First-principles data

Formula & Symmetry & Method & Result \\
\hline
C8H16Cl5NbO2 & P-1 & HSE06 & calculated bandgap 3.52 eV \\
In2PuO6 & P42/mnm, No. 136 & r2SCAN & abs(m_spin) on Pu (SOC) 1.96 Bohr magnetons; total spin magnetization with SOC 1.89 μB per formula unit \\
PaTe2At2 & C2/m, No. 12 & r2SCAN+rVV10 & closest Te–Te contact distance 2.75 Å; first-neighbor distance r(Pa–Te) 3.13 Å; first-neighbor distance r(Pa–At) 3.22 Å \\
GaCr5S8 & Cm, No. 8 & HSE06 & calculated smallest direct gap 2.26 eV \\
MnIn2Cr2S6 & C2/m, No. 12 & r2SCAN & mean Bader charge on manganese atoms 1.28 e; mean Bader charge on indium atoms 1.21 e; mean Bader charge on chromium atoms 1.35 e; mean Bader charge on sulfur atoms -1.06 e \\
CaIn6Te10 & C2 & r2SCAN+rVV10 & first-neighbor distance r(In–Te) 2.74 Å; first-neighbor distance r(Ca–Te) 3.22 Å \\
C6H4HgN4S2 & C2/c, No. 15 & r2SCAN+rVV10 & average atomic basin volume of mercury from Bader analysis 20.2 Å3; average atomic basin volume of carbon from Bader analysis 9.9 Å3; average atomic basin volume of nitrogen from Bader analysis 16.4 Å3; average atomic basin volume of hydrogen from Bader analysis 6.1 Å3; average atomic basin volume of sulfur from Bader analysis 27.6 Å3 \\
IrAgGa4 & Cmmm, No. 65 & r2SCAN & interband part of Im ε(ω) at a photon energy of 3 eV 12; interband part of Im ε(ω) at a photon energy of 5 eV 10 \\
BaIrSi & Cmce & r2SCAN & volume-normalised absorption cross-section of a small spherical particle in water over 400–700 nm 20 μm²/μm³; volume-normalised absorption cross-section of a small spherical particle in water over 700–1350 nm 7.3 μm²/μm³ \\
CaScNi2As2 & P63/mmc, No. 194 & r2SCAN & unsigned quadrupole coupling constant (QCC) of Sc 10.0 MHz; highest nuclear quadrupole resonance frequency of scandium 2.15 MHz; principal EFG component Vzz at the Ni site 4.27 ×10²¹ V/m²; ηQ(Ni) 0.00; unsigned quadrupole coupling constant (QCC) of Ni 16.7 MHz; highest nuclear quadrupole resonance frequency of nickel 8.37 MHz \\
V2CrGe6 & C222, No. 21 & r2SCAN & average volume per atom 14.5 A^3/atom \\
Y2PdPtGa4 & Amm2, No. 38 & r2SCAN & bulk modulus K 112 GPa \\
BaPbBr4 & P4/mmm, No. 123 & r2SCAN+rVV10 & splitting of the top two valence bands 0.00 eV \\
CaYON & P4/mmm, No. 123 & r2SCAN & modulus of rigidity 106 GPa; E 254 GPa; Poisson's ratio (μ) 0.20; theoretical density 4.63 g/cc; B 143 GPa; AU 0.01 \\
CmClF2 & Cmcm, No. 63 & r2SCAN shifted to the HSE06 gap & refractive index extrapolated to infinite wavelength 1.76; electronic dielectric constant 3.10; index of refraction n for 589 nm light 1.78; long-wavelength birefringence 0.098; refractive-index anisotropy at 589 nm 0.105; Abbe value 63 \\
PuCm2O6 & P-3m1 & r2SCAN & average volume per atom 13.2 A^3/atom \\